First-principles data

KAs4O6Br (P6/mmm), at 300 K by r2SCAN+rVV10 → median phonon group velocity (heat-carrying modes, κ_max direction) 3.1 km/s, median lifetime of phonons carrying heat along the best-conducting direction 1.4 ps
TmMoO4Cl (C2/m) by r²SCAN → one-dimensional r.m.s. amplitude of vibration of thulium atoms at 0 K 0.033 Å, one-dimensional r.m.s. amplitude of vibration of molybdenum atoms at 0 K 0.035 Å, one-dimensional r.m.s. amplitude of vibration of oxygen atoms at 0 K 0.065 Å, one-dimensional r.m.s. amplitude of vibration of chlorine atoms at 0 K 0.060 Å
Nd3GaO6 (Cmc21), at 600 K by r²SCAN → a-axis κph within one 100 nm crystallite 1.9 W/mK, intragranular κ_lat along the b axis (grain size 100 nm) 1.7 W/mK, lattice contribution to the thermal conductivity along c within one grain of size 100 nm 2.3 W/mK
GaRhSe3 (Pnma), at 600 K by r2SCAN+rVV10 → phonon frequency below which 50% of the heat is carried for a grain size of 100 nm 61 cm⁻¹, phonon frequency below which 90% of the heat is carried for a grain size of 100 nm 104 cm⁻¹
InSbO4 (P21/c) by r2SCAN+SOC → intrinsic charge-carrier density (ni, 900 K) 1.6e+15 cm⁻³
glauberite (Na2Ca(SO4)2) by HSE → electronic part of the relative permittivity (εel) 2.32, refractive index 1.52, birefringence δ 0.025, reflectance in the transparent region below the gap 0.043, optical polarizability 12.0 Å³ per formula unit; vs observed: refractive index = 1.535 (glauberite, single crystal, at 589 nm, optically anisotropic), size of the birefringence = 0.021 (glauberite, single crystal, at 589 nm)
SrLaMo2O8 (I-4) by r2SCAN+U and HSE06 → strongest IR peak position 671 cm⁻¹, intensity of the strongest infrared line 3092 km/mol, sum of IR intensities 10798 km/mol, maximum polar LO phonon wavenumber 885 cm⁻¹
M'-type YTaO4, at 600 K by r²SCAN → phonon thermal conductivity 3.5 W/mK, κL (isotopically pure) 3.5 W/mK, lattice thermal conductivity of a polycrystal with 100 nm grains 2.9 W/mK, thermal diffusivity of the lattice 1.1 mm²/s, constant-volume heat capacity 3.11 MJ/(m³ K), heat-capacity-weighted anharmonic linewidth (% of frequency) 4.1
MnZr4(PO4)6 (R-3), at 300 K by r2SCAN+U → lattice thermal conductivity (κl) along [100] 1.8 W/mK, phonon thermal conductivity along b 1.8 W/mK, κL along c 1.3 W/mK
ZrSn2O6 (P-31m), electrons by r2SCAN+SOC → maximum power factor divided by relaxation time at 300 K 20 ×10¹⁰ W/(m K² s), maximum power factor divided by relaxation time at 600 K 48 ×10¹⁰ W/(m K² s), maximum power factor divided by relaxation time at 900 K 73 ×10¹⁰ W/(m K² s)
KBaAsO4 (Pnma) by r²SCAN → dω_max/dP 8.1 cm-1/GPa, Grueneisen coefficient of the highest-lying vibrational mode 0.50, minimum mode Grüneisen parameter for frequencies at or above 50 cm-1 -0.2, bulk modulus (K) 53 GPa
BaCaCdSb2 (Cmc2_1) by r2SCAN and r2SCAN+rVV10 (remark: signs depend on the cell's orientation) → lattice contribution to the linear electro-optic coefficient r51 0.20 pm/V, lattice contribution to the linear electro-optic coefficient r23 0.64 pm/V, lattice contribution to the linear electro-optic coefficient r13 -0.19 pm/V, lattice contribution to the linear electro-optic coefficient r42 0.33 pm/V, lattice contribution to the linear electro-optic coefficient r33 0.36 pm/V
HfCoP (Pnma) by r2SCAN+SOC (remark: The undoped crystal's own electrons and holes change the coefficient by 10 μV/K or more up to 10²¹ per cm³ at 300 K, up to 10²¹ at 600 K and up to 10²¹ at 900 K, and the second set's often at heavier doping and lower temperature too. Those values, of which some even have their sign reversed, hang on the overlap, and on giving electrons and holes the same relaxation time. r2SCAN can close a real gap. HSE06 gives these bands no gap) → a-axis Seebeck coefficient αa (undoped, T = 300 K) 28 μV/K, a-axis Seebeck coefficient αa (undoped, T = 600 K) 30 μV/K, a-axis Seebeck coefficient αa (undoped, T = 900 K) 7 μV/K, Seebeck tensor component Sbb at 300 K without doping -24 μV/K, Seebeck tensor component Sbb at 600 K without doping -32 μV/K, Seebeck tensor component Sbb at 900 K without doping -32 μV/K
kesterite Cu2ZnGeSe4, at 300 K by r²SCAN → phonon thermal conductivity 6.4 W/mK, κL (isotopically pure) 6.5 W/mK, lattice thermal conductivity of a polycrystal with 100 nm grains 2.7 W/mK, thermal diffusivity of the lattice 3.6 mm²/s, constant-volume heat capacity 1.81 MJ/(m³ K), heat-capacity-weighted anharmonic linewidth (% of frequency) 2.2; vs observed: Cu2ZnGeSe4 (phase not stated): thermal conductivity = 3.21 W/(m K) (300 K)
BaBiBS4 (C2/m), hole transport by r2SCAN+SOC → Seebeck coefficient α for a doping density of 1e+18/cm³ at 900 K 701 μV/K, Seebeck coefficient α for a doping density of 1e+19/cm³ at 900 K 503 μV/K, Seebeck coefficient α for a doping density of 1e+20/cm³ at 900 K 307 μV/K, Seebeck coefficient α for a doping density of 1e+21/cm³ at 900 K 130 μV/K
orthorhombic Dy2TiO5 by r²SCAN → one-dimensional r.m.s. amplitude of vibration of dysprosium atoms at 298 K 0.063 Å, one-dimensional r.m.s. amplitude of vibration of titanium atoms at 298 K 0.059 Å, one-dimensional r.m.s. amplitude of vibration of oxygen atoms at 298 K 0.077 Å
AgCuIn2Te4 (I-42m), holes by HSE06+SOC → Seebeck coefficient α for a doping density of 1e+18/cm³ at 900 K 45 μV/K, Seebeck coefficient α for a doping density of 1e+19/cm³ at 900 K 378 μV/K, Seebeck coefficient α for a doping density of 1e+20/cm³ at 900 K 211 μV/K, Seebeck coefficient α for a doping density of 1e+21/cm³ at 900 K 82 μV/K
CsCl-type CoSi (Pm-3m) by r²SCAN → average on-site IFC (Co) 174 N/m, average on-site IFC (Si) 166 N/m
MgNi2F6 (P-31m) by r2SCAN+U → average phonon frequency of the Mg atoms 324 cm⁻¹, average phonon frequency of the Ni atoms 240 cm⁻¹, average phonon frequency of the F atoms 319 cm⁻¹
Zn4B6O12Se (I-43m), conduction electrons by r2SCAN+SOC → Seebeck coefficient α for a doping density of 1e+18/cm³ at 900 K -544 μV/K, Seebeck coefficient α for a doping density of 1e+19/cm³ at 900 K -347 μV/K, Seebeck coefficient α for a doping density of 1e+20/cm³ at 900 K -164 μV/K
Ba3Sb2O (Pbam) by r2SCAN+SOC (remark: The undoped crystal's own electrons and holes change the coefficient by 10 μV/K or more up to 10¹⁸ per cm³ at 600 K and up to 10¹⁹ at 900 K, and the second set's often at heavier doping and lower temperature too. Those values, of which some even have their sign reversed, hang on the gap, and on giving electrons and holes the same relaxation time. r2SCAN usually makes a gap too narrow. HSE06 gives these bands a gap of 0.90 eV) → intrinsic Scc(300 K) 312 μV/K, intrinsic Scc(600 K) 241 μV/K, intrinsic Scc(900 K) 204 μV/K
Ca3Fe2N4 (Imm2), at 300 K by r²SCAN → phonon thermal conductivity 3.6 W/mK, κL (isotopically pure) 3.6 W/mK, lattice thermal conductivity of a polycrystal with 100 nm grains 2.6 W/mK, thermal diffusivity of the lattice 1.8 mm²/s, constant-volume heat capacity 2.02 MJ/(m³ K), heat-capacity-weighted anharmonic linewidth (% of frequency) 2.4
La3MnFeS7 (P6_3), at 600 K by r²SCAN → median mean free path of heat-carrying phonons 22 nm, median phonon group velocity (heat-carrying modes) 2.3 km/s, median phonon scattering time for heat-carrying modes 6.4 ps
CaBi2FeO6 (R3) by r2SCAN+U and HSE06 (remark: signs depend on the cell's orientation) → piezoelectric matrix element d11 (strain-charge form) -17.3 pC/N, piezoelectric matrix element d14 (strain-charge form) -21.9 pC/N, piezoelectric matrix element d15 (strain-charge form) -18.9 pC/N, piezoelectric matrix element d22 (strain-charge form) -7.8 pC/N, piezoelectric matrix element d31 (strain-charge form) -6.2 pC/N, piezoelectric matrix element d33 (strain-charge form) 1.2 pC/N